Simulation summary

PBEsol gives Heusler ScNi<sub>2</sub>Al a N(E) within ~0.4 eV of E<sub>F</sub> of 0.633 states/eV per atom.
PBEsol predicts that Mg5 Sr1 Zn2 [Immm] has a N(E) within ~0.4 eV of E<sub>F</sub> of 0.463 states/eV per atom.
mBEEF gives Si1 V3 [C2] a N(E) within ~0.4 eV of E<sub>F</sub> of 0.847 states/eV per atom.
r²SCAN+SOC predicts that a Cu-on-Ag substitution (Cu<sub>Ag</sub>) in Ag1 Pt1 Rh1 [P4/nmm] (25% Cu) has a N(E) within ~0.4 eV of E<sub>F</sub> of 0.896 states/eV per atom.
HSEsol predicts that WMoCu2Al8 [P312] has a N(E) within ~0.4 eV of E<sub>F</sub> of 0.424 states/eV per atom.
HSE06 predicts that Ni substituting for Cu in Ti5Cu [Cmmm] (1 in 6) has a N(E) within ~0.4 eV of E<sub>F</sub> of 0.858 states/eV per atom.
PBEsol predicts that Co8 V5 [R-3m] has a N(E) within ~0.4 eV of E<sub>F</sub> of 1.170 states/eV per atom, a spin polarization near E<sub>F</sub> of -18.04 %, a Hill-averaged shear modulus G<sub>H</sub> of 123.2 GPa, an aggregate Young's modulus Y (VRH) of 316.6 GPa, a single-crystal elastic constant C11 of 442.8 GPa and a single-crystal elastic constant C12 of 163.6 GPa.
optPBE-vdW gives As1 Au1 Bi2 [R3m] a N(E) within ~0.4 eV of E<sub>F</sub> of 0.436 states/eV per atom.